Compound; System; Method; Remark; Minimum energy thermochemically required for the reaction at 0 K [eV]
the gas-phase dissociative ionization e⁻ + AlF(OH) → AlF⁺ + OH + 2 e⁻; -; B2GP-PLYP-D3(BJ)//ωB97X-D3(BJ); not checked against measurements; 12.89
electron-induced heterolytic cleavage Si2H5 → SiH3SiH⁺ + H⁻ in the gas phase; -; CCSD(T)//ωB97X-D3(BJ); not checked against measurements; 10.60
SiCl2 + O⁺ + 2e⁻ channel in the electron ionization of gas-phase SiOCl2; -; PBE0-D3(BJ)//ωB97X-D3(BJ); not checked against measurements; 19.16
the gas-phase dissociative ionization e⁻ + SeEt2 → SeEt + C2H5⁺ + 2 e⁻; -; ωB97M-V//ωB97X-D3(BJ); not checked against measurements; 10.54
gas-phase ion-pair formation e⁻ + SrCp2 → SrCp⁺ + Cp⁻ + e⁻; -; B2GP-PLYP-D3(BJ)//ωB97X-D3(BJ); not checked against measurements; 6.98
the gas-phase dissociative electron attachment e⁻ + WI → W⁻ + I; -; B2GP-PLYP-D3(BJ)//ωB97X-D3(BJ); "not checked against measurements; includes a large, rough spin-orbit shift"; 2.10
gas-phase ion-pair formation e⁻ + AsHPh → AsH⁻ + Ph⁺ + e⁻; -; ωB97M-V//ωB97X-D3(BJ); not checked against measurements; 10.13
dissociative attachment process e + CF3O → F⁻ + COF2 in the gas phase; parent molecule: trifluoromethoxy radical; ωB97M-V//ωB97X-D3(BJ); not checked against measurements; -2.25
reaction CF2ICF2I(g) + e⁻ → CF2I⁺(g) + CF2I(g) + 2e⁻; parent molecule: tetrafluoro-1,2-diiodoethane; ωB97M-V//ωB97X-D3(BJ); -; 11.72
dissociative attachment (e + AuCl → Au⁻ + Cl, gas phase); -; r²SCAN-D4//ωB97X-D3(BJ); not checked against measurements; 0.78
electron-induced heterolytic cleavage of gas-phase Si(OSiH3) into the Si cation and the SiH3O anion; -; CCSD(T)//ωB97X-D3(BJ); not checked against measurements; 10.08
the gas-phase dissociative ionization e⁻ + ClF3 → ClF2 + F⁺ + 2 e⁻; -; r²SCAN-D4//ωB97X-D3(BJ); not checked against measurements; 19.48
gas-phase dissociative electron attachment e⁻ + GaMe2(OMe) → GaMe(OMe) + CH3⁻; -; CCSD(T)//ωB97X-D3(BJ); not checked against measurements; 3.18
gas-phase dissociative electron attachment e⁻ + GaH2(SiMe3) → GaH(SiMe3) + H⁻; -; PBE0-D3(BJ)//ωB97X-D3(BJ); not checked against measurements; 2.57
the gas-phase dissociative electron attachment e⁻ + ZrHCl3 → ZrHCl2⁻ + Cl; -; r²SCAN-D4//ωB97X-D3(BJ); "not checked against measurements; a ground state's spin is unsure"; 3.80
the gas-phase ion-pair formation e⁻ + Sb(SH) → Sb⁺ + SH⁻ + e⁻; -; r²SCAN-D4//ωB97X-D3(BJ); "not checked against measurements; an atom's spin-orbit lowering may be too small"; 9.10
electron-induced heterolytic cleavage CH2FBr → CHFBr⁺ + H⁻ in the gas phase; -; CCSD(T)//ωB97X-D3(BJ); not checked against measurements; 11.80
the gas-phase ion-pair formation e⁻ + WF3Cl3 → WF3Cl2⁺ + Cl⁻ + e⁻; -; ωB97M-V//ωB97X-D3(BJ); not checked against measurements; 7.77
the gas-phase dissociative ionization e⁻ + Ru(allyl)I(CO)3 → Ru(allyl)I(CO)2 + CO⁺ + 2 e⁻; -; r²SCAN-D4//ωB97X-D3(BJ); not checked against measurements; 15.33
gas-phase dissociative electron attachment e⁻ + SeHPh → SeH⁻ + Ph; -; PBE0-D3(BJ)//ωB97X-D3(BJ); not checked against measurements; 1.06
electron-impact ion-pair formation from gas-phase CH2CHO giving rearranged CHCHO⁺ and H⁻; parent molecule: vinoxy radical; r²SCAN-D4//ωB97X-D3(BJ); not checked against measurements; 10.36
dissociative attachment process e + MoI4 → I⁻ + MoI3 in the gas phase; -; CCSD(T)//ωB97X-D3(BJ); not checked against measurements; -0.70
the gas-phase dissociative ionization e⁻ + Ru(N2) → Ru⁺ + N2 + 2 e⁻; -; B2GP-PLYP-D3(BJ)//ωB97X-D3(BJ); "not checked against measurements; an atom's spin-orbit lowering may be too small"; 7.88
gas-phase dissociative electron attachment e⁻ + InEtCl2 → InEtCl⁻ + Cl; -; B2GP-PLYP-D3(BJ)//ωB97X-D3(BJ); not checked against measurements; 1.81
gas-phase dissociative electron attachment e⁻ + Hf(NMe2)2(OMe) → Hf(NMe2)(OMe)⁻ + NMe2; -; ωB97M-V//ωB97X-D3(BJ); not checked against measurements; 3.60
gas-phase dissociative ionization e⁻ + RuCp(SiH3)(CO) → Ru(SiH3)(CO) + Cp⁺ + 2 e⁻; -; B2GP-PLYP-D3(BJ)//ωB97X-D3(BJ); not checked against measurements; 12.86
gas-phase dissociative ionization e⁻ + NMe2Pr → CH2NMe2⁺ + C2H5 + 2 e⁻; parent molecule: N,N-dimethylpropylamine; PBE0-D3(BJ)//ωB97X-D3(BJ); -; 8.82
electron-induced heterolytic cleavage of gas-phase Rh(SiH3) into the Rh cation and the SiH3 anion; -; B2GP-PLYP-D3(BJ)//ωB97X-D3(BJ); "not checked against measurements; an atom's spin-orbit lowering may be too small"; 8.99
the gas-phase ion-pair formation e⁻ + Rh(acac)(chd) → Rh(chd)⁺ + acac⁻ + e⁻; acac: acetylacetonato, chd: 1,3-cyclohexadiene; r²SCAN-D4//ωB97X-D3(BJ); not checked against measurements; 7.72
gas-phase DEA reaction MnH(CO)5 + e⁻ → Mn(CO)5⁻ + H; -; PBE0-D3(BJ)//ωB97X-D3(BJ); "not checked against measurements; the double hybrid and the other functionals disagree"; 0.16
gas-phase dissociative electron attachment e⁻ + GaEtCl → GaCl⁻ + C2H5; -; CCSD(T)//ωB97X-D3(BJ); not checked against measurements; 0.48
IrF + Cl⁺ + 2e⁻ channel in the electron ionization of gas-phase IrFCl; -; r²SCAN-D4//ωB97X-D3(BJ); "not checked against measurements; includes a large, rough spin-orbit shift"; 17.30